## orthorhombic distrontium germanide (Pnma, no. 62)
DFT (PBE) results
net magnetic moment: 0.0 μB/atom

## orthorhombic VFeB$_2$ (Pmc2$_1$, no. 26)
r2SCAN meta-GGA results
largest atomic moment: 2.07 μB
magnetisation: 0.79 T
size of the spin polarisation at Fermi level: 11 %
lead of parallel spins over the best other order: 30 meV per magnetic atom

## tetragonal CsFe$_2$OCl$_5$ (P4/mmm, no. 123)
r²SCAN+U+rVV10 results
net magnetic moment: 0.0 μB/atom

## K2NaSn3Bi3 (P63mc), no spin
r2SCAN meta-GGA results
volume: 37 Å³/atom

## orthorhombic vanadium diiodide (Pbcn, no. 60)
r²SCAN+rVV10 results
density: 5.47 g/cm³
cohesive energy: 3.38 eV/atom
lab value: VI2 (P-3m1): density 5 g/cm³ (273 K), cohesive energy 3.4 eV per atom (heats of formation)

## cubic Mg$_3$Mn$_2$Zn$_3$ (Pn-3m, no. 224)
r2SCAN meta-GGA results
volume: 16 Å³/atom

## monoclinic Ti$_2$GeO$_6$ (C2, no. 5)
HSE06 hybrid DFT results
calculated band gap: 5.9 eV

## rhombohedral Hf$_3$Zr (R3m, no. 160)
r2SCAN meta-GGA results
formation energy: 0.1 eV/atom